DFT results

1. Al/1T-ZrS2 monolayer with one upper-face S monovacancy (one Al atom, no substrate): HSE06+rVV10 on r2SCAN+rVV10 geometries (remark: the same calculation in r2SCAN+rVV10 missed its lab check) relative energy of the deepest site (zero: adatom on pristine sheet) -0.25 eV, energy change from an adatom on the pristine sheet to the transition state for crossing the sheet 1.57 eV
2. system of one Br atom and an unsupported 1H-WS2 monolayer with one vacant S site in its upper face: rev-vdW-DF2 on r2SCAN+rVV10 geometries (remark: barely checked against measurements) change in adsorption energy from the pristine sheet to the deepest site, negative if more strongly bound -1.50 eV
3. single C atom on free-standing nanoporous graphene (one hexagon of six C atoms removed, 6 pore-edge atoms substituted by N): r2SCAN+rVV10 (remark: barely checked against measurements) change in adsorption energy from the pristine sheet to the deepest site, negative if more strongly bound -3.05 eV
4. Nb/1T-HfSe2 monolayer with one upper-face Se monovacancy (one Nb atom, no substrate): HSE06+rVV10 on r2SCAN+rVV10 geometries (remark: the same calculation in r2SCAN+rVV10 missed its lab check) relative energy of the deepest site (zero: adatom on pristine sheet) -0.72 eV